| Crystal | Space group | Case | Method | Formation energy [eV/atom] |
|---|---|---|---|---|
| Sc2MgGe2 | P4/mbm, No. 127 | - | PBEsol | -0.76 |
| Si3Br7 | P-1 | - | r2SCAN+D4 | -0.62 |
| Na2ZnAs | Cmcm, No. 63 | - | PBE | -0.26 |
| Cs3TlCl6 | R-3c, No. 167 | - | r2SCAN+rVV10 | -1.84 |
| AlVO4 | Imma | no spin | r2SCAN+U | -2.74 |
| ReOs | Pnma, No. 62 | - | PBE | -0.09 |
| Cs5AuSe2 | Imm2, No. 44 | - | HSE06 | -0.91 |
| caesium tetrafluoroberyllate | F-43m, No. 216 | - | PBE | -2.85 |